Relaxed structures from a DFT study of these cases:
- an O vacancy with added F near the interface of SiO2 on Si(001) (model 3)
- an O vacancy near the interface of SiO2 on Si(001) (model 3)

They can include metastable forms and reference structures, such as a clean host or a free molecule. Learned potentials proposed many of the starting structures, and made any amorphous part.

A periodic cell (FH6O68Si133, net moment 1 μB), relaxed in r2SCAN:
208
Lattice="10.8886 0 0 0 10.8886 0 0.5359 0.1607 30.0152" pbc="T T T"
O 2.815 8.194 0.141
O 8.323 2.706 0.236
Si 4.403 4.108 0.633
Si 1.66 7.103 0.6
Si 3.935 9.315 0.619
Si 1.291 1.289 0.713
Si 9.144 9.1 0.741
Si 7.253 1.565 0.768
Si 9.437 3.776 0.823
Si 7.455 7.381 0.761
Si 2.821 5.413 1.843
Si 5.58 8.212 1.936
Si 2.837 0.037 1.963
Si 8.328 5.521 1.959
Si 0.096 8.21 1.964
Si 5.681 2.773 2.053
Si 8.304 10.847 2.091
Si 0.047 2.622 2.169
Si 4.231 1.389 3.324
Si 1.491 4.09 3.318
Si 4.224 6.766 3.257
Si 1.461 9.572 3.341
Si 6.989 4.169 3.393
Si 9.717 6.792 3.37
Si 6.843 9.569 3.403
Si 9.634 1.27 3.513
Si 2.856 8.158 4.632
Si 2.859 2.741 4.689
Si 0.164 5.437 4.733
Si 5.562 5.473 4.717
Si 8.282 8.17 4.686
Si 5.535 0.044 4.761
Si 8.296 2.742 4.756
Si 0.15 10.851 4.811
Si 1.506 1.381 6.089
Si 6.918 1.397 6.106
Si 4.212 4.098 6.069
Si 9.683 4.08 6.097
Si 1.521 6.82 6.059
Si 6.932 6.828 6.078
Si 4.178 9.522 6.06
Si 9.633 9.5 6.104
Si 5.563 2.752 7.448
Si 8.298 5.446 7.422
Si 2.863 5.461 7.433
Si 0.132 8.149 7.428
Si 5.563 8.191 7.433
Si 2.841 10.889 7.437
Si 8.289 10.903 7.443
Si 0.141 2.721 7.462
Si 4.202 1.377 8.782
Si 9.65 1.363 8.826
Si 1.51 4.089 8.8
Si 6.942 4.1 8.806
Si 4.217 6.822 8.812
Si 9.667 6.789 8.789
Si 1.472 9.529 8.795
Si 6.916 9.557 8.805
Si 11.027 5.43 10.149
Si 8.291 8.158 10.116
Si 2.87 2.732 10.165
Si 8.283 2.736 10.187
Si 5.59 5.46 10.166
Si 2.841 8.188 10.166
Si 5.55 10.936 10.153
Si 11.014 10.877 10.175
Si 1.517 1.353 11.508
Si 6.875 1.404 11.549
Si 4.242 4.093 11.531
Si 9.669 4.096 11.529
Si 1.498 6.78 11.509
Si 6.96 6.817 11.516
Si 9.623 9.499 11.495
Si 4.188 9.592 11.509
Si 11.05 2.711 12.842
Si 10.959 8.09 12.836
Si 5.58 8.228 12.804
Si 8.213 10.848 12.808
Si 2.902 5.457 12.877
Si 8.315 5.458 12.896
Si 2.851 10.925 12.933
Si 5.557 2.784 12.991
Si 9.6 1.315 14.069
Si 1.431 9.445 14.132
Si 1.552 4.066 14.209
Si 4.276 6.889 14.196
Si 6.98 4.165 14.345
Si 9.64 6.798 14.329
Si 6.882 9.532 14.258
Si 4.197 1.408 14.384
Si 10.89 10.763 15.392
Si 8.374 2.674 15.535
Si 2.842 8.191 15.512
Si 11.066 5.37 15.57
Si 5.802 5.807 15.633
Si 8.261 8.207 15.645
Si 3.006 2.968 15.737
Si 5.582 10.91 15.682
O 1.069 0.902 16.11
Si 10.094 3.642 16.8
Si 4.326 4.541 16.757
Si 1.686 6.635 16.797
Si 7.272 1.146 16.937
Si 4.004 9.646 16.904
Si 9.411 9.767 16.908
Si 0.815 2.018 17.255
O 2.322 2.651 17.252
Si 6.922 7.149 17.267
F 3.014 5.602 17.508
O 8.355 10.91 17.469
H 3.079 10.556 17.637
O 5.003 4.009 18.129
O 6.746 1.999 18.234
H 9.698 4.038 18.164
O 1.087 7.172 18.208
O 10.019 8.988 18.228
Si 5.375 8.541 18.392
O 11.214 1.213 18.57
Si 6.304 3.406 18.891
O 7.539 4.464 18.914
O 9.563 6.433 18.954
Si 10.623 7.668 18.957
Si 7.982 6.028 19.136
O 5.996 9.809 19.256
O 4.747 7.513 19.524
Si 10.914 1.217 20.154
O 5.81 3.138 20.387
O 11.063 8.107 20.448
O 9.322 1.142 20.5
O 0.644 2.587 20.715
O 7.724 6.324 20.727
Si 5.654 10.387 20.737
O 4.675 0.781 20.763
O 0.702 10.756 20.761
O 3.237 2.929 21.03
Si 4.551 7.655 21.135
Si 4.708 2.329 21.243
O 1.587 4.946 21.415
Si 10.943 9.412 21.402
O 7.038 10.864 21.395
O 3.028 7.245 21.485
O 4.909 9.187 21.544
Si 8.601 0.218 21.635
Si 1.769 3.327 21.596
O 9.359 9.675 21.645
O 5.51 6.662 21.965
Si 7.007 6.1 22.172
Si 2.333 6.053 22.331
O 6.987 4.538 22.624
O 5.216 2.505 22.771
O 0.798 9.14 22.8
O 8.772 0.935 23.064
O 1.518 2.817 23.104
O 3.485 5.228 23.113
O 7.695 6.952 23.365
O 1.355 6.672 23.451
Si 6.215 3.485 23.598
H 1.974 3.232 23.844
Si 0.664 8.036 23.971
O 10.014 7.712 24.24
O 7.228 2.549 24.436
Si 8.105 1.19 24.507
O 5.353 4.348 24.663
Si 3.932 5.105 24.654
Si 8.575 7.199 24.702
O 7.191 10.79 24.917
O 2.757 4.194 25.313
O 4.056 6.563 25.323
O 1.335 8.586 25.313
O 9.328 1.418 25.538
O 8.712 5.795 25.513
O 7.96 8.353 25.667
O 5.442 8.819 25.721
H 2.822 10.568 25.83
Si 6.889 9.545 25.922
O 0.762 2.687 26.163
Si 4.548 7.65 26.423
Si 2.143 9.421 26.44
Si 2.043 3.56 26.619
Si 10.163 2.227 26.653
O 9.355 3.599 26.986
Si 8.971 5.178 26.991
O 3.251 8.386 27.057
O 3.126 2.605 27.337
O 5.296 4.144 27.417
O 6.939 10.172 27.421
O 5.408 6.824 27.53
O 1.645 4.781 27.588
O 1.111 9.964 27.562
O 5.385 1.437 27.73
O 10.192 6.022 27.674
O 7.61 5.353 27.836
O 10.364 1.19 27.887
Si 4.578 2.808 28.014
Si 6.026 5.436 28.102
Si 6.158 0.221 28.488
Si 0.582 5.526 28.55
Si 11.031 10.764 28.583
O 9.92 9.736 29.176
O 1.374 6.729 29.284
H 7.704 7.307 29.342
O 5.098 10.181 29.288
O 7.217 0.918 29.482
O 4.425 3.1 29.6
O 10.908 4.444 29.6
H 2.343 2.383 29.724
O 5.763 5.352 29.705
O 0.957 0.331 29.897

A periodic cell (FH6O68Si133, charge -1), relaxed in r2SCAN:
208
Lattice="10.8886 0 0 0 10.8886 0 0.5359 0.1607 30.0152" pbc="T T T"
O 2.826 8.193 0.14
O 8.333 2.705 0.238
Si 4.419 4.108 0.629
Si 1.671 7.1 0.598
Si 3.947 9.315 0.618
Si 1.302 1.295 0.716
Si 9.159 9.103 0.74
Si 7.263 1.562 0.769
Si 9.446 3.777 0.826
Si 7.469 7.381 0.765
Si 2.834 5.41 1.842
Si 5.591 8.212 1.939
Si 2.845 0.035 1.965
Si 8.339 5.521 1.966
Si 0.108 8.207 1.966
Si 5.692 2.771 2.055
Si 8.314 10.846 2.094
Si 0.056 2.622 2.174
Si 4.242 1.386 3.329
Si 1.504 4.089 3.321
Si 4.236 6.763 3.26
Si 1.472 9.568 3.347
Si 6.999 4.165 3.4
Si 9.731 6.792 3.378
Si 6.855 9.567 3.409
Si 9.644 1.268 3.519
Si 2.868 8.152 4.639
Si 2.87 2.74 4.695
Si 0.179 5.434 4.74
Si 5.572 5.47 4.724
Si 8.294 8.169 4.694
Si 5.547 0.042 4.768
Si 8.307 2.738 4.764
Si 0.158 10.848 4.818
Si 1.517 1.376 6.095
Si 6.928 1.393 6.117
Si 4.223 4.097 6.082
Si 9.697 4.076 6.103
Si 1.536 6.814 6.074
Si 6.944 6.824 6.086
Si 4.19 9.517 6.067
Si 9.643 9.497 6.118
Si 8.312 5.442 7.432
Si 0.144 8.143 7.444
Si 5.573 8.186 7.445
Si 2.851 10.882 7.445
Si 0.154 2.717 7.474
Si 5.574 2.748 7.463
Si 2.877 5.457 7.461
Si 8.297 10.899 7.464
Si 4.21 1.37 8.791
Si 9.665 1.362 8.841
Si 1.519 4.077 8.822
Si 6.957 4.097 8.818
Si 4.235 6.823 8.837
Si 9.68 6.78 8.802
Si 1.484 9.523 8.808
Si 6.92 9.549 8.823
Si 8.3 8.148 10.13
Si 2.879 2.712 10.185
Si 8.301 2.738 10.201
Si 11.037 5.423 10.171
Si 5.611 5.455 10.187
Si 2.85 8.189 10.19
Si 5.548 10.93 10.17
Si 11.027 10.872 10.188
Si 1.525 1.335 11.543
Si 6.885 1.402 11.548
Si 4.254 4.082 11.541
Si 1.508 6.775 11.531
Si 9.638 9.487 11.505
Si 9.686 4.09 11.568
Si 6.977 6.815 11.552
Si 4.186 9.598 11.552
Si 5.577 8.217 12.823
Si 8.218 10.839 12.804
Si 11.067 2.698 12.874
Si 2.918 5.446 12.893
Si 10.981 8.097 12.859
Si 5.574 2.774 12.993
Si 8.344 5.467 12.955
Si 2.836 10.908 13.01
Si 9.608 1.288 14.074
Si 1.566 4.055 14.23
Si 4.273 6.892 14.209
Si 1.458 9.37 14.227
Si 6.884 9.532 14.251
Si 4.197 1.443 14.404
Si 6.979 4.161 14.354
Si 9.702 6.803 14.376
Si 10.881 10.73 15.424
Si 8.389 2.668 15.517
Si 11.164 5.396 15.626
Si 5.747 5.749 15.649
Si 2.753 7.976 15.634
Si 8.277 8.232 15.647
Si 5.549 10.888 15.666
Si 3.082 3.064 15.785
O 1.067 0.888 16.084
Si 10.124 3.642 16.763
Si 3.958 9.571 16.839
Si 7.2 1.196 16.89
Si 4.066 4.861 16.902
Si 9.355 9.82 16.959
Si 0.858 2.019 17.226
O 2.389 2.569 17.239
Si 1.863 6.218 17.202
Si 6.912 7.148 17.218
O 8.287 10.978 17.463
H 3.063 10.507 17.58
O 1.05 7.445 18.04
O 6.583 2.113 18.101
H 9.689 4.001 18.126
O 4.88 4.212 18.21
Si 5.364 8.544 18.342
O 9.878 9.064 18.322
F 1.651 5.137 18.449
O 0.346 1.225 18.549
Si 6.195 3.514 18.825
O 7.497 4.501 18.861
O 9.58 6.455 18.892
Si 10.619 7.724 18.901
Si 7.999 6.051 19.077
O 5.981 9.813 19.22
O 4.753 7.513 19.493
Si 10.918 1.212 20.123
O 5.809 3.153 20.346
O 11.054 8.097 20.428
O 9.322 1.127 20.466
O 4.68 0.79 20.748
O 0.631 2.57 20.731
O 7.755 6.332 20.687
Si 5.648 10.388 20.699
O 0.7 10.749 20.737
O 3.236 2.934 21.018
Si 4.562 7.654 21.098
Si 4.715 2.345 21.203
Si 10.942 9.402 21.368
O 7.038 10.849 21.367
O 1.567 4.931 21.466
O 3.045 7.225 21.465
O 4.9 9.19 21.513
Si 8.6 0.209 21.599
Si 1.768 3.312 21.588
O 9.362 9.672 21.646
O 5.539 6.681 21.939
Si 7.037 6.114 22.124
Si 2.348 6.048 22.325
O 7.008 4.556 22.603
O 5.232 2.523 22.737
O 0.802 9.14 22.773
O 8.764 0.936 23.031
O 1.55 2.779 23.101
O 3.513 5.234 23.107
O 7.734 6.957 23.331
O 1.4 6.687 23.464
Si 6.231 3.498 23.561
H 2.02 3.207 23.823
Si 0.69 8.05 23.951
O 10.048 7.71 24.258
O 7.239 2.56 24.411
Si 8.114 1.201 24.473
Si 3.959 5.108 24.64
O 5.377 4.347 24.651
Si 8.595 7.204 24.675
O 7.202 10.805 24.915
O 2.785 4.205 25.318
O 4.082 6.563 25.322
O 1.363 8.628 25.288
O 9.343 1.431 25.504
O 8.718 5.803 25.503
O 7.97 8.359 25.641
O 5.455 8.829 25.722
Si 6.905 9.552 25.907
H 2.856 10.591 25.861
O 0.78 2.69 26.154
Si 4.564 7.653 26.417
Si 2.164 9.433 26.434
Si 10.175 2.23 26.626
Si 2.06 3.564 26.609
O 9.371 3.603 26.97
Si 8.983 5.182 26.974
O 3.263 8.385 27.05
O 3.139 2.607 27.337
O 5.311 4.145 27.413
O 6.955 10.171 27.415
O 5.422 6.829 27.531
O 1.654 4.776 27.589
O 1.124 9.96 27.562
O 5.398 1.435 27.728
O 10.204 6.021 27.667
O 7.625 5.353 27.829
O 10.368 1.185 27.859
Si 4.593 2.808 28.008
Si 6.041 5.438 28.096
Si 6.174 0.218 28.482
Si 0.591 5.524 28.546
Si 11.041 10.77 28.57
O 9.935 9.745 29.177
O 1.383 6.726 29.283
H 7.719 7.303 29.346
O 5.114 10.18 29.287
O 7.229 0.917 29.48
O 4.445 3.099 29.596
O 10.913 4.447 29.6
H 2.366 2.4 29.744
O 5.78 5.35 29.701
O 0.968 0.354 29.878

A periodic cell (FH6O68Si133, net moment 1 μB), relaxed in r2SCAN:
208
Lattice="10.8886 0 0 0 10.8886 0 0.5359 0.1607 30.0152" pbc="T T T"
O 2.808 8.197 0.147
O 8.316 2.708 0.239
Si 4.391 4.111 0.63
Si 1.653 7.106 0.601
Si 3.928 9.319 0.62
Si 1.279 1.292 0.711
Si 9.134 9.101 0.74
Si 7.245 1.567 0.767
Si 9.428 3.78 0.828
Si 7.445 7.382 0.761
Si 2.814 5.416 1.845
Si 5.572 8.215 1.938
Si 2.827 0.041 1.961
Si 5.67 2.775 2.049
Si 8.317 5.524 1.959
Si 0.086 8.211 1.963
Si 8.296 10.848 2.091
Si 0.041 2.626 2.172
Si 4.223 1.39 3.322
Si 1.484 4.093 3.319
Si 4.217 6.768 3.257
Si 1.453 9.574 3.338
Si 6.979 4.169 3.391
Si 9.708 6.793 3.369
Si 6.837 9.57 3.405
Si 9.627 1.271 3.513
Si 2.848 8.161 4.629
Si 2.853 2.743 4.687
Si 0.155 5.439 4.731
Si 5.555 5.473 4.716
Si 8.276 8.17 4.685
Si 5.527 0.046 4.759
Si 8.288 2.743 4.752
Si 0.143 10.852 4.81
Si 1.501 1.38 6.087
Si 6.911 1.398 6.103
Si 4.207 4.099 6.069
Si 9.676 4.08 6.094
Si 1.512 6.823 6.055
Si 6.926 6.826 6.077
Si 4.17 9.523 6.058
Si 9.629 9.498 6.102
Si 8.294 5.446 7.426
Si 2.854 5.466 7.43
Si 11.015 8.15 7.432
Si 5.556 8.19 7.43
Si 2.836 10.89 7.439
Si 8.284 10.902 7.439
Si 0.136 2.72 7.459
Si 5.558 2.752 7.451
Si 4.199 1.376 8.784
Si 9.648 1.359 8.819
Si 1.505 4.091 8.793
Si 6.938 4.097 8.809
Si 4.206 6.825 8.807
Si 9.664 6.788 8.791
Si 1.467 9.53 8.798
Si 6.912 9.554 8.798
Si 11.026 5.426 10.149
Si 8.284 8.158 10.114
Si 2.866 2.739 10.157
Si 8.284 2.725 10.182
Si 5.575 5.46 10.157
Si 2.838 8.191 10.17
Si 5.553 10.932 10.151
Si 11.009 10.881 10.175
Si 1.509 1.372 11.503
Si 4.24 4.09 11.533
Si 9.674 4.08 11.526
Si 1.495 6.78 11.51
Si 6.931 6.824 11.507
Si 9.618 9.499 11.496
Si 4.196 9.591 11.517
Si 6.879 1.394 11.551
Si 10.959 8.093 12.83
Si 5.577 8.229 12.829
Si 8.213 10.841 12.828
Si 11.048 2.708 12.865
Si 8.289 5.444 12.855
Si 2.904 5.458 12.883
Si 2.86 10.952 12.915
Si 5.559 2.773 12.986
Si 9.608 1.297 14.093
Si 1.462 9.459 14.09
Si 1.558 4.07 14.221
Si 4.29 6.87 14.213
Si 6.985 4.151 14.324
Si 9.608 6.769 14.265
Si 6.886 9.525 14.287
Si 4.197 1.419 14.39
Si 10.922 10.728 15.397
Si 8.373 2.665 15.546
Si 11.019 5.375 15.524
Si 2.849 8.209 15.491
Si 5.807 5.759 15.637
Si 8.282 8.167 15.644
Si 5.579 10.917 15.711
Si 3.024 2.994 15.754
O 1.078 0.89 16.11
Si 1.187 7.095 16.619
Si 10.101 3.648 16.792
Si 4.352 4.53 16.847
Si 4.001 9.631 16.918
Si 9.462 9.696 16.912
Si 7.313 1.114 16.97
Si 0.819 2.015 17.247
O 2.325 2.642 17.253
Si 6.931 7.115 17.271
O 8.394 10.853 17.398
F 3.32 5.495 17.626
H 3.079 10.542 17.653
O 5.187 3.764 18
H 9.725 4.062 18.154
O 1.053 7.21 18.251
O 9.963 8.993 18.317
O 6.948 1.889 18.365
Si 5.384 8.517 18.395
O 11.201 1.212 18.558
Si 6.424 3.314 18.917
O 7.608 4.426 18.956
O 9.557 6.43 19.027
Si 10.6 7.678 19.036
Si 7.983 6.005 19.165
O 5.994 9.807 19.24
O 4.785 7.5 19.547
Si 10.919 1.226 20.146
O 5.846 3.134 20.398
O 9.33 1.163 20.507
O 11.046 8.112 20.526
O 4.676 0.793 20.743
O 0.665 2.595 20.688
O 7.673 6.323 20.74
Si 5.654 10.397 20.718
O 0.704 10.767 20.765
O 3.257 2.96 21.011
Si 4.552 7.669 21.148
Si 4.718 2.338 21.233
O 1.582 4.96 21.406
Si 10.942 9.443 21.444
O 7.039 10.875 21.375
O 3.023 7.267 21.483
O 4.906 9.207 21.537
Si 8.593 0.251 21.638
Si 1.783 3.342 21.573
O 9.362 9.716 21.692
O 5.492 6.691 22.019
Si 6.984 6.109 22.195
Si 2.319 6.074 22.319
O 6.963 4.549 22.653
O 5.205 2.505 22.773
O 0.8 9.189 22.845
O 8.732 0.991 23.06
O 1.534 2.818 23.078
O 3.464 5.249 23.114
O 1.336 6.693 23.434
O 7.701 6.958 23.374
Si 6.187 3.489 23.614
H 1.974 3.241 23.822
Si 0.662 8.052 23.985
O 10.012 7.733 24.259
Si 8.08 1.208 24.514
O 7.19 2.56 24.473
O 5.314 4.349 24.673
Si 3.903 5.121 24.653
Si 8.575 7.208 24.711
O 7.183 10.792 24.916
O 2.723 4.213 25.309
O 4.033 6.573 25.336
O 1.341 8.567 25.339
O 9.308 1.427 25.542
O 8.713 5.802 25.521
O 7.953 8.356 25.68
O 5.435 8.822 25.72
H 2.809 10.573 25.835
Si 6.881 9.549 25.921
O 0.749 2.685 26.164
Si 4.541 7.657 26.428
Si 2.141 9.423 26.453
Si 2.027 3.564 26.614
Si 10.149 2.23 26.655
O 9.351 3.605 26.998
Si 8.966 5.184 26.997
O 3.257 8.402 27.078
O 3.12 2.613 27.324
O 5.293 4.148 27.42
O 6.927 10.178 27.421
O 5.404 6.829 27.532
O 1.631 4.777 27.595
O 1.107 9.968 27.575
O 5.373 1.442 27.735
O 10.184 6.029 27.687
O 7.604 5.359 27.842
O 10.35 1.19 27.889
Si 4.567 2.814 28.01
Si 6.02 5.44 28.103
Si 6.149 0.226 28.488
Si 0.575 5.529 28.556
Si 11.018 10.767 28.585
O 9.908 9.736 29.176
O 1.371 6.731 29.286
H 7.692 7.31 29.342
O 5.092 10.187 29.294
O 7.209 0.922 29.481
O 4.405 3.108 29.597
O 10.904 4.45 29.612
H 2.328 2.381 29.715
O 5.755 5.355 29.708
O 0.935 0.334 29.907

A periodic cell (FH6O68Si133, charge -1), relaxed in r2SCAN:
208
Lattice="10.8886 0 0 0 10.8886 0 0.5359 0.1607 30.0152" pbc="T T T"
O 2.808 8.198 0.144
O 8.314 2.709 0.235
Si 4.4 4.109 0.624
Si 1.656 7.102 0.601
Si 3.927 9.32 0.623
Si 1.288 1.294 0.709
Si 9.143 9.109 0.74
Si 7.245 1.566 0.767
Si 9.429 3.779 0.823
Si 7.451 7.388 0.764
Si 2.818 5.413 1.843
Si 5.574 8.217 1.942
Si 2.827 0.041 1.969
Si 8.32 5.525 1.963
Si 0.09 8.211 1.967
Si 5.672 2.775 2.053
Si 8.296 10.851 2.095
Si 10.924 2.619 2.17
Si 4.222 1.394 3.332
Si 1.482 4.091 3.319
Si 4.216 6.77 3.263
Si 1.451 9.575 3.348
Si 6.977 4.172 3.399
Si 9.709 6.797 3.377
Si 6.836 9.574 3.411
Si 9.622 1.275 3.521
Si 2.846 8.161 4.641
Si 2.849 2.748 4.697
Si 0.157 5.44 4.738
Si 5.551 5.478 4.726
Si 8.274 8.175 4.695
Si 5.528 0.05 4.771
Si 8.285 2.747 4.765
Si 0.138 10.856 4.819
Si 1.495 1.385 6.099
Si 6.907 1.404 6.122
Si 4.199 4.107 6.085
Si 9.673 4.086 6.106
Si 1.511 6.825 6.072
Si 6.922 6.833 6.089
Si 4.168 9.528 6.07
Si 9.624 9.505 6.118
Si 8.289 5.452 7.439
Si 5.551 8.197 7.448
Si 11.011 8.155 7.448
Si 11.019 2.727 7.476
Si 5.551 2.761 7.467
Si 2.849 5.471 7.459
Si 2.831 10.896 7.451
Si 8.279 10.907 7.464
Si 4.187 1.388 8.799
Si 9.643 1.372 8.844
Si 1.49 4.095 8.822
Si 6.932 4.109 8.826
Si 4.207 6.835 8.835
Si 9.654 6.797 8.807
Si 1.463 9.537 8.814
Si 6.9 9.562 8.823
Si 8.272 8.161 10.138
Si 5.537 0.06 10.171
Si 2.858 2.744 10.188
Si 8.273 2.74 10.207
Si 11.004 5.435 10.175
Si 5.579 5.47 10.191
Si 2.832 8.204 10.194
Si 11.011 10.891 10.195
Si 1.51 1.369 11.544
Si 1.489 6.782 11.526
Si 9.611 9.509 11.503
Si 4.182 9.615 11.547
Si 6.857 1.417 11.574
Si 4.236 4.099 11.562
Si 9.645 4.099 11.568
Si 6.94 6.826 11.557
Si 10.948 8.102 12.833
Si 5.564 8.244 12.841
Si 8.201 10.857 12.826
Si 11.043 2.729 12.877
Si 2.897 5.468 12.908
Si 2.865 0.078 12.99
Si 5.547 2.792 13.031
Si 8.266 5.44 12.955
Si 9.571 1.343 14.086
Si 1.44 9.449 14.117
Si 1.544 4.076 14.242
Si 4.249 6.926 14.225
Si 9.639 6.787 14.308
Si 6.869 9.555 14.287
Si 6.9 4.184 14.438
Si 4.188 1.478 14.476
Si 10.886 10.759 15.343
Si 2.749 8.147 15.548
Si 8.345 2.677 15.585
Si 11.113 5.449 15.574
Si 8.251 8.17 15.615
Si 5.622 5.775 15.748
Si 5.587 10.937 15.747
Si 3.026 3.102 15.851
O 1.056 0.873 16.095
Si 10.123 3.68 16.745
Si 9.48 9.673 16.848
Si 1.955 6.368 16.882
Si 3.994 9.602 16.886
Si 7.354 1.084 17.033
Si 4.121 4.704 17.134
Si 0.792 2.008 17.218
Si 6.933 7.106 17.244
O 2.307 2.587 17.296
O 8.433 10.799 17.442
O 5.426 3.661 17.594
H 3.113 10.518 17.668
H 9.76 4.035 18.129
O 10.187 8.88 18.1
O 1.216 6.989 18.255
O 7.036 1.847 18.449
Si 5.414 8.526 18.357
O 11.128 1.225 18.527
F 3.702 4.953 18.693
Si 6.431 3.322 18.785
O 9.609 6.401 18.938
Si 10.75 7.568 18.892
O 7.629 4.425 18.956
Si 8.031 6 19.107
O 6.037 9.805 19.217
O 4.8 7.52 19.514
Si 10.871 1.224 20.112
O 5.675 3.248 20.207
O 11.11 8.087 20.392
O 9.29 1.143 20.503
O 4.7 0.819 20.64
O 0.595 2.594 20.684
O 7.734 6.362 20.688
Si 5.652 10.408 20.674
O 0.673 10.76 20.705
O 3.178 2.888 21.037
Si 4.688 2.368 21.117
Si 4.565 7.682 21.106
Si 10.931 9.394 21.317
O 1.568 4.955 21.393
O 7.014 10.858 21.404
O 3.047 7.25 21.458
O 4.869 9.235 21.491
O 9.336 9.63 21.545
Si 8.586 0.177 21.603
Si 1.72 3.331 21.564
O 5.538 6.737 21.986
Si 7.029 6.139 22.129
Si 2.336 6.061 22.285
O 5.258 2.523 22.634
O 6.994 4.574 22.578
O 0.755 9.152 22.743
O 8.801 0.828 23.064
O 1.432 2.851 23.082
O 3.48 5.228 23.08
O 7.756 6.959 23.333
O 1.368 6.694 23.415
Si 6.224 3.484 23.504
H 1.912 3.256 23.809
Si 0.681 8.062 23.924
O 7.243 2.538 24.332
O 10.052 7.726 24.295
Si 8.106 1.176 24.467
O 5.343 4.294 24.605
Si 3.942 5.087 24.609
Si 8.596 7.21 24.687
O 7.169 10.808 24.933
O 1.399 8.651 25.232
O 2.759 4.205 25.3
O 4.094 6.537 25.3
O 9.312 1.436 25.516
O 8.71 5.805 25.511
O 7.954 8.359 25.648
O 5.435 8.819 25.718
Si 6.881 9.546 25.915
H 2.876 10.594 25.9
O 0.764 2.689 26.147
Si 4.551 7.633 26.401
Si 2.163 9.425 26.423
Si 10.161 2.229 26.628
Si 2.045 3.564 26.599
O 9.364 3.605 26.979
Si 8.975 5.184 26.981
O 3.242 8.352 27.034
O 3.128 2.611 27.323
O 5.308 4.14 27.403
O 6.93 10.157 27.425
O 5.411 6.82 27.522
O 1.097 9.934 27.537
O 1.64 4.774 27.583
O 5.383 1.433 27.724
O 10.194 6.026 27.674
O 7.616 5.352 27.836
O 10.365 1.18 27.856
Si 4.58 2.809 27.999
Si 6.03 5.434 28.092
Si 6.154 0.217 28.485
Si 0.582 5.522 28.547
Si 11.037 10.76 28.557
O 9.925 9.748 29.178
O 1.375 6.722 29.284
H 7.696 7.313 29.346
O 5.088 10.188 29.293
O 7.211 0.917 29.48
O 4.427 3.103 29.586
O 10.902 4.446 29.601
H 2.35 2.411 29.747
O 5.762 5.35 29.696
O 0.984 0.342 29.855
